We ran r2SCAN + SOC on Bi3Mg2Sb3O14 [R-3m] and found that its hole-band spin splitting is 0.00 meV, its spin-splitting parameter α of the valence band is 0.00 eV Å, its conduction-band spin splitting is 0.00 meV and its conduction-band spin-splitting constant α is 0.00 eV Å.

We ran r2SCAN + SOC on RaCa2MgSi2O8 [P-3] and found that its hole-band spin splitting is 0.00 meV, its spin-splitting parameter α of the valence band is 0.00 eV Å, its conduction-band spin splitting is 0.00 meV and its conduction-band spin-splitting constant α is 0.00 eV Å.

We ran r2SCAN + SOC on C18H20N2Se2 [P-1] and found that its hole-band spin splitting is 0.00 meV, its spin-splitting parameter α of the valence band is 0.00 eV Å, its conduction-band spin splitting is 0.00 meV and its conduction-band spin-splitting constant α is 0.00 eV Å.

We ran r2SCAN + SOC on MgAl2Se4 [I-4] and found that its hole-band spin splitting is 27 meV, its spin-splitting parameter α of the valence band is 0.23 eV Å and its conduction-band spin splitting is 0.00 meV.

When Rb5PdO2I [P4/mmm] is calculated with r2SCAN + SOC, the hole-band spin splitting is 0.00 meV, the spin-splitting parameter α of the valence band is 0.00 eV Å, the conduction-band spin splitting is 0.00 meV and the conduction-band spin-splitting constant α is 0.00 eV Å.

We ran r2SCAN + SOC on In2S3 [C2/m] and found that its hole-band spin splitting is 0.00 meV, its spin-splitting parameter α of the valence band is 0.00 eV Å, its conduction-band spin splitting is 0.00 meV and its conduction-band spin-splitting constant α is 0.00 eV Å.

We ran r2SCAN + SOC on HgC4N3H5Cl2 [P2_1/m] and found that its hole-band spin splitting is 0.00 meV, its spin-splitting parameter α of the valence band is 0.00 eV Å, its conduction-band spin splitting is 0.00 meV and its conduction-band spin-splitting constant α is 0.00 eV Å.

We ran r2SCAN + SOC on C3H5F6FeN4O3P [P-1] and found that its hole-band spin splitting is 0.00 meV, its spin-splitting parameter α of the valence band is 0.00 eV Å, its conduction-band spin splitting is 0.00 meV and its conduction-band spin-splitting constant α is 0.00 eV Å.

When C6H5N2Cl [P-1] is calculated with r2SCAN + SOC, the hole-band spin splitting is 0.00 meV, the spin-splitting parameter α of the valence band is 0.00 eV Å, the conduction-band spin splitting is 0.00 meV and the conduction-band spin-splitting constant α is 0.00 eV Å.

When FeBeSi [Fdd2] is calculated with r2SCAN + SOC, the hole-band spin splitting is 8 meV, the spin-splitting parameter α of the valence band is 0.11 eV Å and the conduction-band spin splitting is 10 meV.

We ran r2SCAN + SOC on Ag3TeS3I [R3m] and found that its hole-band spin splitting is 26 meV, its conduction-band spin splitting is 0.00 meV and its conduction-band spin-splitting constant α is 0.17 eV Å.

We ran r2SCAN + SOC on YZr2F11 [Ibam] and found that its hole-band spin splitting is 0.00 meV, its spin-splitting parameter α of the valence band is 0.00 eV Å, its conduction-band spin splitting is 0.00 meV and its conduction-band spin-splitting constant α is 0.00 eV Å.

When ordered BaSe0.2S0.8 [Immm] is calculated with r2SCAN + SOC, the hole-band spin splitting is 0.00 meV, the spin-splitting parameter α of the valence band is 0.00 eV Å, the conduction-band spin splitting is 0.00 meV and the conduction-band spin-splitting constant α is 0.00 eV Å.

When C4H3N3 [Pc] is calculated with r2SCAN + SOC, the hole-band spin splitting is 0.00 meV and the conduction-band spin splitting is 0.00 meV.

When RbPbNbS4 [P21/m] is calculated with r2SCAN + SOC, the hole-band spin splitting is 0.00 meV, the spin-splitting parameter α of the valence band is 0.00 eV Å, the conduction-band spin splitting is 0.00 meV and the conduction-band spin-splitting constant α is 0.00 eV Å.

We ran r2SCAN + SOC on C2H12F5N6Sb [C2/m] and found that its hole-band spin splitting is 0.00 meV, its spin-splitting parameter α of the valence band is 0.00 eV Å, its conduction-band spin splitting is 0.00 meV and its conduction-band spin-splitting constant α is 0.00 eV Å.

When K2Pb(SeO4)2 [R-3m] is calculated with r2SCAN + SOC, the hole-band spin splitting is 0.00 meV, the spin-splitting parameter α of the valence band is 0.00 eV Å, the conduction-band spin splitting is 0.00 meV and the conduction-band spin-splitting constant α is 0.00 eV Å.

We ran r2SCAN + SOC on Ti2OsPtSb2 [I-42d] and found that its hole-band spin splitting is 0.00 meV and its conduction-band spin splitting is 0.00 meV.

We ran r2SCAN + SOC on RbLiPbS2 [C2/m] and found that its hole-band spin splitting is 0.00 meV, its spin-splitting parameter α of the valence band is 0.00 eV Å, its conduction-band spin splitting is 0.00 meV and its conduction-band spin-splitting constant α is 0.00 eV Å.

We ran r2SCAN + SOC on KCoC4O4 [C2/c] and found that its hole-band spin splitting is 0.00 meV, its spin-splitting parameter α of the valence band is 0.00 eV Å, its conduction-band spin splitting is 0.00 meV and its conduction-band spin-splitting constant α is 0.00 eV Å.

When Ba2Ag2ZnO2Se2 [Cmce] is calculated with r2SCAN + SOC, the hole-band spin splitting is 0.00 meV, the spin-splitting parameter α of the valence band is 0.00 eV Å, the conduction-band spin splitting is 0.00 meV and the conduction-band spin-splitting constant α is 0.00 eV Å.

We ran r2SCAN + SOC on Lu6SeO12 [R-3] and found that its hole-band spin splitting is 0.00 meV, its spin-splitting parameter α of the valence band is 0.00 eV Å, its conduction-band spin splitting is 0.00 meV and its conduction-band spin-splitting constant α is 0.00 eV Å.

We ran r2SCAN + SOC on Cs2NaBiCl6 [R-3] and found that its hole-band spin splitting is 0.00 meV, its spin-splitting parameter α of the valence band is 0.00 eV Å, its conduction-band spin splitting is 0.00 meV and its conduction-band spin-splitting constant α is 0.00 eV Å.

We ran r2SCAN + SOC on Sr2(CN2)BrCl [Cm] and found that its hole-band spin splitting is 1 meV and its conduction-band spin splitting is 0.00 meV.